{"compound": "Co3NiSi8", "space_group": "Pmmm", "method": "PBE", "V/N [A^3/atom]": 12.9}
{"compound": "CuPt-ordered In0.5Al0.5P", "method": "GW (G0W0 from PBE)", "calculated direct gap Eg,dir [eV]": 2.376, "measured": "In0.5Al0.5P (alloy, F-43m): smallest direct gap = 2.61 eV (film, 6e+17 carriers per cm³, p-type cladding layer in laser structure, photoreflectance)"}
{"compound": "Ge2Si", "space_group": "C2/m", "method": "PBEsol", "shortest Si–neighbor distance in the first coordination shell [angstrom]": 2.350, "maximum distance from Si to its first-shell neighbors [angstrom]": 2.413}
{"compound": "Mg2Zn4S3Te3", "space_group": "P3m1", "method": "PBEsol", "calculated direct gap Eg,dir [eV]": 0.625}
{"compound": "Na2ZnO2", "space_group": "Ibam", "method": "r2SCAN", "remark": "doubtful", "directionally averaged hole effective mass (harmonic mean) [m₀]": 1.634}
{"compound": "WMoO5", "space_group": "Amm2", "method": "PBEsol", "a-axis lattice constant [angstrom]": 3.786, "unit cell dimension b [angstrom]": 3.740, "cell parameter along the c axis [angstrom]": 12.96, "density [g/cm³]": 6.512, "mean distance to the closest neighbouring atom [angstrom]": 1.898}
{"compound": "TaGe", "space_group": "F-43m", "method": "SCAN", "V/N [A^3/atom]": 24.1}
{"compound": "Li3YV4O12", "space_group": "P1", "method": "PBE+U", "V/N [A^3/atom]": 10.0}
{"compound": "zinc-blende boron monophosphide", "space_group": "F-43m", "system": "uniaxial [111] strain of -3%", "method": "HSE06@PBE", "calculated bandgap [eV]": 1.66, "measured": "unstrained BP (F-43m): band gap = 2.0 eV (298 K)"}
{"compound": "LuVS4", "space_group": "I41/amd", "method": "RPBE", "remark": "doubtful: it includes the strain energy of another functional's geometry", "formation energy from the elements [eV per atom]": -1.07}
{"compound": "MgSnF4", "space_group": "Pmn21", "method": "rev-vdW-DF2", "calculated direct gap Eg,dir [eV]": 3.889}
{"compound": "MnCoPtNi", "space_group": "Pmmm", "method": "vdW-DF2", "remark": "without LO-TO splitting", "highest-frequency Γ mode without LO–TO splitting [1/cm]": 214}
{"compound": "Cu2InScO4", "space_group": "P-31m", "method": "GLLB-SC", "directionally averaged hole effective mass (harmonic mean) [m₀]": 2.518}
{"compound": "GeBi2Sb2Te7", "space_group": "P-3m1", "system": "+1% isotropic strain within the (0001) plane", "method": "rev-vdW-DF2", "elastic strain energy [meV atom⁻¹]": 1.281, "average in-plane stress (tensile positive) [GPa]": 0.649}
{"compound": "CoNi7Si4", "space_group": "P-3m1", "system": "at 15 GPa", "method": "PBE", "electronic density of states near the Fermi level (within about 0.4 eV) [states/eV per atom]": 0.534}
{"compound": "Al2GaP2As", "space_group": "P3m1", "method": "PBE+D3(BJ)", "formation energy from the elements [eV per atom]": -0.50}
{"compound": "Ga2AlAs3", "space_group": "P3m1", "method": "PBEsol", "remark": "without LO-TO splitting", "highest-frequency Γ mode without LO–TO splitting [1/cm]": 363}
{"compound": "HfSnSi4Ge6", "space_group": "C222", "method": "HSEsol", "remark": "doubtful: the step to a band edge, which was taken from another method's bands, may not hold here", "calculated bandgap [eV]": 0.67}
{"compound": "CoCrS2Br2", "system": "two-dimensional crystal", "method": "PBEsol", "electronic density of states near the Fermi level (within about 0.2 eV) [states/eV per atom]": 0.224, "degree of spin polarisation around EF [%]": 29.46, "maximum atom-resolved spin moment [Bohr magnetons]": 2.748}
{"compound": "delta-MgB2H8", "system": "+1% isotropic strain within the (100) plane", "method": "PBEsol", "directionally averaged hole effective mass (harmonic mean) [m₀]": 1.969, "elastic strain energy [meV atom⁻¹]": 0.163, "average in-plane stress (tensile positive) [GPa]": 0.349}
{"compound": "Mg2ZnO3", "space_group": "I4/mmm", "system": "-0.75% isotropic strain within the (001) plane", "method": "PBEsol", "wavenumber of the lowest-lying optical phonon at the Brillouin zone centre (negative if imaginary) [1/cm]": 162.3, "mean electronic dielectric constant ε∞": 3.825, "long-wavelength index of refraction (isotropic average)": 1.956, "birefringence Δn (ne − no)": -0.021}
{"compound": "InGaO3", "space_group": "R3c", "method": "PBE", "formation energy from the elements [eV per atom]": -1.61}
{"compound": "Mn4N (tetramanganese nitride)", "space_group": "P-43m", "method": "PBE", "remark": "doubtful: it includes the strain energy of another functional's geometry", "formation energy from the elements [eV per atom]": 0.29, "measured": "Mn4N (Pm-3m): formation enthalpy = -130.5 kJ/mol (298 K)"}
{"compound": "monoclinic caustic soda", "method": "PBEsol", "shortest Na–neighbor distance in the first coordination shell [angstrom]": 2.314, "maximum distance from Na to its first-shell neighbors [angstrom]": 2.763}